When monoclinic In2HgS3I2 (space group C2) is calculated with Meep, on r2SCAN+rVV10 with the gap of HSE06, the WGP extinction ratio at λ = 193 nm is 36.5 dB and the WGP transmittance T at λ = 193 nm is 26 %.
We ran r2SCAN+rVV10 on monoclinic Cs2Te2S(1 1 0) (space group Cc) and found that its surface energy γ is 0.25 J m⁻².
We ran r²SCAN on rhombohedral Mg7Sc3N2 (space group R-3m) and found that its E_f is -0.73 eV/atom.
We ran r²SCAN on cubic AuSr2Sb (space group Fm-3m) and found that its net spin moment is 0.00 μB/atom.